First-principles data

| compound | symmetry | system | functional | remark | total net spin on hafnium atoms [electrons] | total net spin on lanthanum atoms [electrons] | total net spin on oxygen atoms [electrons] |
|---|---|---|---|---|---|---|---|
| polar orthorhombic hafnium(IV) oxide | Pca21, no. 29 | complex formed by lanthanum at the hafnium position and lanthanum at the hafnium position, charge state -1, total spin 1/2, approximate point group C1 | DD-PBE0 on HSE06 geometries | this charge is never the stable one; the defect's images may have set the spin's place; the electron may be partly the host's own | -0.04 | 0.01 | 1.03 |